A nitrogen–vacancy defect pair (N_As–V_Ga) in gallium(III) arsenide (-1 charge state, C_3v configuration) was studied in r2SCAN (remark: the ground state's spin is unsure; the cell may be too small), where its mean distance from N to 3 Ga neighbours (for the defect's N, 64-site cell, one k-point) equals 1.934 Å and its net spin moment equals 2 μB.